[r2SCAN+U] CuBe3AlO5(10-10) surface (P63mc, hexagonal) (remark: may be polar): surface energy = 2.05 J/m²
[r²SCAN] Nb3WIr2Pt6(131) surface (C2, monoclinic): surface energy = 2.35 J/m²
[r²SCAN] defect pyrochlore TlTaO3(111) surface (remark: may be polar): surface energy = 1.09 J/m²
[r²SCAN] Rh3BO6(110) surface (Pnma, orthorhombic): surface energy = 1.57 J/m²
[r²SCAN] WPt3(20-1) surface (C2/m, monoclinic): surface energy = 2.51 J/m²
[r²SCAN] Pt4Si(111) surface (P4/nmm, tetragonal): surface energy = 1.73 J/m²
[r²SCAN] Fe4Ni5Al10(0001) surface (R-3m, rhombohedral): surface energy = 1.84 J/m²
[r²SCAN] Cs2MgGe (Cmcm), (311) surface (remark: perhaps lowered by a distortion): surface energy = 0.33 J/m²
[r²SCAN] LaRuIrSi2 (I-4m2), (001) surface: surface energy = 1.42 J/m²
[r²SCAN] TiTa3N4(21-30) surface (P-6m2, hexagonal): surface energy = 2.74 J/m²
[r²SCAN] AgF(11-22) surface (P63/mmc, hexagonal): surface energy = 0.48 J/m²
[r²SCAN] Mn2Ni3In(0001) surface (P-3m1, trigonal): surface energy = 1.74 J/m²
[r2SCAN+rVV10] Ir4Si3As2Te3(201) surface (P1, triclinic) (remark: may be polar): surface energy = 1.42 J/m²
[r²SCAN] Zr2Ni5Rh(011) surface (Amm2, orthorhombic): surface energy = 2.27 J/m²
[r²SCAN] CoGaSn(311) surface (F-43m, cubic), spin-restricted: surface energy = 1.32 J/m²
[r2SCAN+D4] CdP2O6N2H6 (P-3), (0001) surface: surface energy = 0.14 J/m²
[r²SCAN] Ag2S(130) surface (Cmcm, orthorhombic): surface energy = 0.38 J/m²
[r2SCAN+rVV10] CeThO4(10-10) surface (P63mc, hexagonal): surface energy = 1.93 J/m²
[r²SCAN] Al2SiO5(100) surface (C2/m, monoclinic): surface energy = 0.85 J/m²
[r²SCAN] Rb4NaTiWO3F9(011) surface (Pm, monoclinic) (remark: perhaps lowered by a distortion): surface energy = 0.33 J/m²
[r2SCAN+rVV10] Ba8Ga3(201) surface (C2/m, monoclinic): surface energy = 0.45 J/m²
[r²SCAN] Cu6Zn7Al4Se8S8(1-11) surface (P1, triclinic): surface energy = 0.49 J/m²
[r²SCAN] YZrRe2Os2 (P3m1), (10-10) surface: surface energy = 2.48 J/m²
[r2SCAN+rVV10] ordered In0.6Ga0.4As(11-23) surface (R3m, rhombohedral) (remark: may be polar): surface energy = 0.84 J/m²